Relaxed structures from a DFT study of CH2CHCCH adsorbed on Si/Ti-terminated Ti5Si3(0001)

They can include metastable forms and reference structures, such as a clean host or a free molecule. Learned potentials proposed many of the starting structures, and made any amorphous part.

A slab (C4H4Si36Ti54, net moment 1.2 μB), relaxed in rev-vdW-DF2 with the first 48 atoms held:
98
Lattice="12.894 0 0 -6.447 11.1665 0 0 0 25" pbc="T T F"
Si 6.447 0.807 6
Si 2.525 1.458 6
Si 10.369 1.458 6
Ti 0 1.858 6
Ti 4.838 2.793 6
Ti 8.056 2.793 6
Si 0 4.529 6
Si 3.922 5.18 6
Si 8.972 5.18 6
Ti 6.447 5.58 6
Ti -1.609 6.515 6
Ti 1.609 6.515 6
Si 6.447 8.251 6
Si -2.525 8.902 6
Si 2.525 8.902 6
Ti 0 9.303 6
Ti -4.838 10.237 6
Ti 4.838 10.237 6
Ti 4.298 0 7.276
Ti 8.596 0 7.276
Ti -2.149 3.722 7.276
Ti 2.149 3.722 7.276
Ti -4.298 7.444 7.276
Ti 4.298 7.444 7.276
Ti 1.609 0.929 8.552
Ti 11.285 0.929 8.552
Ti 6.447 1.864 8.552
Si 3.922 2.264 8.552
Si 8.972 2.264 8.552
Si 0 2.915 8.552
Ti 4.838 4.651 8.552
Ti 8.056 4.651 8.552
Ti 0 5.586 8.552
Si -2.525 5.987 8.552
Si 2.525 5.987 8.552
Si 6.447 6.637 8.552
Ti -1.609 8.373 8.552
Ti 1.609 8.373 8.552
Ti 6.447 9.308 8.552
Si -3.922 9.709 8.552
Si 3.922 9.709 8.552
Si 0 10.36 8.552
Ti 4.298 0 9.829
Ti 8.596 0 9.829
Ti -2.149 3.722 9.829
Ti 2.149 3.722 9.829
Ti -4.298 7.444 9.829
Ti 4.298 7.444 9.829
Ti 4.859 2.82 11.018
Ti 8.037 2.821 11.013
Si 2.57 1.49 11.136
Si 10.323 1.492 11.138
Ti 0 1.829 11.093
Si 0 4.517 11.057
Si 3.88 5.203 11.105
Si 9.01 5.201 11.116
Ti 6.446 5.537 11.101
Ti -1.58 6.541 11.073
Ti 1.576 6.541 11.07
Si 6.447 8.231 11.085
Si -2.55 8.915 11.08
Si 2.549 8.913 11.077
Ti 0 9.276 11.086
Ti -4.854 10.267 11.084
Ti 4.854 10.268 11.087
Si 6.447 0.79 11.15
Ti -2.07 3.763 12.538
Ti 2.069 3.757 12.536
Ti -4.295 7.466 12.53
Ti 4.298 7.469 12.529
Ti -2.142 11.106 12.533
Ti 2.145 11.101 12.526
Ti 6.448 9.341 13.438
Ti 1.583 0.91 13.483
Ti 11.31 0.912 13.483
Si 3.855 2.229 13.481
Si 9.044 2.232 13.461
Ti 4.833 4.627 13.501
Ti 8.045 4.604 13.527
Ti -0.001 5.596 13.454
Ti -1.615 8.393 13.465
Ti 1.616 8.393 13.465
Ti 6.435 2.012 13.607
Si 6.452 6.596 13.636
Si -2.503 6.017 13.662
Si 2.503 6.016 13.653
Si -3.96 9.723 13.712
Si 3.962 9.724 13.717
Si 0.001 10.35 13.705
Si 0 2.863 13.755
C 6.484 3.786 14.832
C 6.411 5.201 14.985
H 7.757 1.48 15.755
C 6.071 2.814 15.832
C 6.71 1.619 16.04
H 6.363 5.626 15.998
H 5.103 2.986 16.322
H 6.252 0.834 16.641

A slab (C4H4Si36Ti54, net moment 0.6 μB), relaxed in rev-vdW-DF2 with the first 48 atoms held:
98
Lattice="12.894 0 0 -6.447 11.1665 0 0 0 25" pbc="T T F"
Si 6.447 0.807 6
Si 2.525 1.458 6
Si 10.369 1.458 6
Ti 0 1.858 6
Ti 4.838 2.793 6
Ti 8.056 2.793 6
Si 0 4.529 6
Si 3.922 5.18 6
Si 8.972 5.18 6
Ti 6.447 5.58 6
Ti -1.609 6.515 6
Ti 1.609 6.515 6
Si 6.447 8.251 6
Si -2.525 8.902 6
Si 2.525 8.902 6
Ti 0 9.303 6
Ti -4.838 10.237 6
Ti 4.838 10.237 6
Ti 4.298 0 7.276
Ti 8.596 0 7.276
Ti -2.149 3.722 7.276
Ti 2.149 3.722 7.276
Ti -4.298 7.444 7.276
Ti 4.298 7.444 7.276
Ti 1.609 0.929 8.552
Ti 11.285 0.929 8.552
Ti 6.447 1.864 8.552
Si 3.922 2.264 8.552
Si 8.972 2.264 8.552
Si 0 2.915 8.552
Ti 4.838 4.651 8.552
Ti 8.056 4.651 8.552
Ti 0 5.586 8.552
Si -2.525 5.987 8.552
Si 2.525 5.987 8.552
Si 6.447 6.637 8.552
Ti -1.609 8.373 8.552
Ti 1.609 8.373 8.552
Ti 6.447 9.308 8.552
Si -3.922 9.709 8.552
Si 3.922 9.709 8.552
Si 0 10.36 8.552
Ti 4.298 0 9.829
Ti 8.596 0 9.829
Ti -2.149 3.722 9.829
Ti 2.149 3.722 9.829
Ti -4.298 7.444 9.829
Ti 4.298 7.444 9.829
Ti 8.033 2.803 11.018
Ti 6.437 5.551 11.014
Si 6.452 0.768 11.135
Si 2.559 1.476 11.102
Si 10.32 1.478 11.133
Ti -0.012 1.823 11.088
Ti 4.891 2.827 11.089
Si -0.005 4.498 11.077
Si 3.883 5.205 11.109
Si 8.993 5.192 11.098
Ti -1.588 6.527 11.085
Ti 1.569 6.524 11.074
Si 6.441 8.196 11.139
Si -2.55 8.915 11.079
Si 2.535 8.906 11.059
Ti -0.007 9.259 11.072
Ti -4.87 10.241 11.083
Ti 4.859 10.249 11.092
Ti 2.11 3.72 12.527
Ti -2.12 3.75 12.542
Ti -4.251 7.452 12.537
Ti 4.222 7.48 12.537
Ti -2.146 11.14 12.538
Ti 2.14 11.086 12.535
Ti 1.585 0.912 13.443
Ti 7.887 4.566 13.434
Ti 11.301 0.911 13.482
Si 9.015 2.22 13.507
Ti 4.846 4.643 13.527
Ti -0.019 5.557 13.465
Si 6.43 6.723 13.486
Ti -1.648 8.359 13.465
Ti 1.629 8.356 13.454
Ti 6.444 9.349 13.479
Si 3.942 2.293 13.579
Ti 6.469 1.75 13.685
Si -0.004 2.866 13.712
Si -2.516 5.986 13.706
Si 2.478 5.985 13.671
Si -3.957 9.729 13.703
Si 3.956 9.73 13.742
Si -0.012 10.256 13.677
C 6.469 3.78 14.689
C 5.281 3.036 14.976
H 7.114 4.066 15.559
C 5.34 1.906 15.877
H 4.414 1.369 16.11
H 7.492 1.855 16.105
C 6.544 1.321 16.202
H 6.574 0.363 16.721

A slab (C4H4Si36Ti54, net moment 2.5 μB), relaxed in rev-vdW-DF2 with the first 48 atoms held:
98
Lattice="12.894 0 0 -6.447 11.1665 0 0 0 25" pbc="T T F"
Si 6.447 0.807 6
Si 2.525 1.458 6
Si 10.369 1.458 6
Ti 0 1.858 6
Ti 4.838 2.793 6
Ti 8.056 2.793 6
Si 0 4.529 6
Si 3.922 5.18 6
Si 8.972 5.18 6
Ti 6.447 5.58 6
Ti -1.609 6.515 6
Ti 1.609 6.515 6
Si 6.447 8.251 6
Si -2.525 8.902 6
Si 2.525 8.902 6
Ti 0 9.303 6
Ti -4.838 10.237 6
Ti 4.838 10.237 6
Ti 4.298 0 7.276
Ti 8.596 0 7.276
Ti -2.149 3.722 7.276
Ti 2.149 3.722 7.276
Ti -4.298 7.444 7.276
Ti 4.298 7.444 7.276
Ti 1.609 0.929 8.552
Ti 11.285 0.929 8.552
Ti 6.447 1.864 8.552
Si 3.922 2.264 8.552
Si 8.972 2.264 8.552
Si 0 2.915 8.552
Ti 4.838 4.651 8.552
Ti 8.056 4.651 8.552
Ti 0 5.586 8.552
Si -2.525 5.987 8.552
Si 2.525 5.987 8.552
Si 6.447 6.637 8.552
Ti -1.609 8.373 8.552
Ti 1.609 8.373 8.552
Ti 6.447 9.308 8.552
Si -3.922 9.709 8.552
Si 3.922 9.709 8.552
Si 0 10.36 8.552
Ti 4.298 0 9.829
Ti 8.596 0 9.829
Ti -2.149 3.722 9.829
Ti 2.149 3.722 9.829
Ti -4.298 7.444 9.829
Ti 4.298 7.444 9.829
Ti 0.012 1.831 11.016
Ti 4.868 10.24 11.016
Si 6.446 0.775 11.084
Si 2.563 1.482 11.106
Si 10.354 1.467 11.124
Ti 4.876 2.805 11.076
Ti 8.034 2.806 11.087
Si 0.006 4.475 11.136
Si 3.912 5.186 11.059
Si 8.998 5.196 11.083
Ti 6.455 5.541 11.076
Ti -1.573 6.517 11.085
Ti 1.587 6.528 11.091
Si 6.445 8.205 11.105
Si -2.547 8.915 11.087
Si 2.575 8.924 11.136
Ti 0.016 9.27 11.085
Ti -4.886 10.265 11.112
Ti 8.559 0.036 12.537
Ti 10.695 3.736 12.538
Ti 2.22 3.762 12.538
Ti -4.285 7.438 12.532
Ti 4.298 7.362 12.537
Ti -2.137 11.158 12.532
Ti -1.588 8.361 13.441
Ti 11.473 0.82 13.494
Ti 1.598 0.954 13.517
Ti 6.463 1.839 13.468
Si 0.008 2.99 13.496
Ti 8.086 4.649 13.468
Ti 4.838 4.651 13.456
Ti 0 5.62 13.482
Ti 1.58 8.356 13.482
Ti 6.42 9.303 13.516
Si 3.861 9.664 13.494
Si 3.97 2.274 13.669
Si 8.959 2.271 13.703
Si -2.492 6.011 13.703
Si 2.485 6.01 13.744
Si 6.463 6.591 13.669
Si -3.965 9.733 13.654
Si -0.005 10.319 13.703
C -6.417 11.148 14.775
C -5.198 10.444 14.98
H 11.121 1.028 15.544
C 12.052 0.469 15.843
H -4.846 10.241 16.002
C 12.198 0.347 17.172
H -6.282 10.998 17.601
H 11.464 0.76 17.862

A slab (C4H4Si36Ti54, net moment 2 μB), relaxed in rev-vdW-DF2 with the first 48 atoms held:
98
Lattice="12.894 0 0 -6.447 11.1665 0 0 0 25" pbc="T T F"
Si 6.447 0.807 6
Si 2.525 1.458 6
Si 10.369 1.458 6
Ti 0 1.858 6
Ti 4.838 2.793 6
Ti 8.056 2.793 6
Si 0 4.529 6
Si 3.922 5.18 6
Si 8.972 5.18 6
Ti 6.447 5.58 6
Ti -1.609 6.515 6
Ti 1.609 6.515 6
Si 6.447 8.251 6
Si -2.525 8.902 6
Si 2.525 8.902 6
Ti 0 9.303 6
Ti -4.838 10.237 6
Ti 4.838 10.237 6
Ti 4.298 0 7.276
Ti 8.596 0 7.276
Ti -2.149 3.722 7.276
Ti 2.149 3.722 7.276
Ti -4.298 7.444 7.276
Ti 4.298 7.444 7.276
Ti 1.609 0.929 8.552
Ti 11.285 0.929 8.552
Ti 6.447 1.864 8.552
Si 3.922 2.264 8.552
Si 8.972 2.264 8.552
Si 0 2.915 8.552
Ti 4.838 4.651 8.552
Ti 8.056 4.651 8.552
Ti 0 5.586 8.552
Si -2.525 5.987 8.552
Si 2.525 5.987 8.552
Si 6.447 6.637 8.552
Ti -1.609 8.373 8.552
Ti 1.609 8.373 8.552
Ti 6.447 9.308 8.552
Si -3.922 9.709 8.552
Si 3.922 9.709 8.552
Si 0 10.36 8.552
Ti 4.298 0 9.829
Ti 8.596 0 9.829
Ti -2.149 3.722 9.829
Ti 2.149 3.722 9.829
Ti -4.298 7.444 9.829
Ti 4.298 7.444 9.829
Ti 0.015 1.844 11.021
Si 3.914 5.177 11.049
Ti 4.882 10.25 10.998
Si 6.449 0.784 11.066
Si 2.57 1.487 11.096
Si 10.354 1.468 11.136
Ti 4.881 2.806 11.066
Ti 8.037 2.807 11.087
Si 0.005 4.478 11.14
Si 8.998 5.195 11.083
Ti 6.454 5.538 11.081
Ti -1.572 6.518 11.084
Ti 1.589 6.525 11.089
Si -2.552 8.91 11.086
Si 2.58 8.926 11.145
Ti 0.012 9.274 11.088
Ti -4.882 10.271 11.113
Si 6.445 8.205 11.168
Ti 8.527 0.041 12.529
Ti 10.693 3.735 12.545
Ti 2.219 3.771 12.536
Ti 4.288 7.315 12.521
Ti 8.602 7.414 12.545
Ti -2.103 11.162 12.507
Ti -1.593 8.359 13.443
Si 3.816 9.629 13.36
Ti 11.507 0.776 13.498
Ti 1.57 0.952 13.483
Ti 6.461 1.843 13.459
Si 0.004 3.001 13.496
Ti 4.826 4.64 13.456
Ti 8.092 4.641 13.474
Ti -0.003 5.622 13.487
Ti 1.548 8.338 13.47
Si 3.961 2.264 13.648
Si -3.937 9.726 13.61
Si 8.97 2.258 13.704
Si -2.49 6.008 13.712
Si 6.458 6.57 13.687
Ti 6.364 9.267 13.738
Si -0.01 10.311 13.73
Si 2.475 6.006 13.77
C 0.168 0.018 14.796
C -5.01 10.529 14.97
C 5.491 10.623 15.476
H 4.502 11.145 15.492
C 5.576 9.34 16.049
H -4.691 10.293 15.996
H 4.673 8.838 16.396
H 6.516 9.008 16.491
